Simulation summary

bare C54-TiSi2(001) slab, reaction AcOH → C2H3O2* + H* (by C-H scission; AcOH = acetic acid), 1.57 nm² surface unit cell by r2SCAN+rVV10 (remark: not checked against measurements; other bonds change too; the slab has a lower form) → ΔEr for forming the adsorbed products from the non-interacting reactants -0.92 eV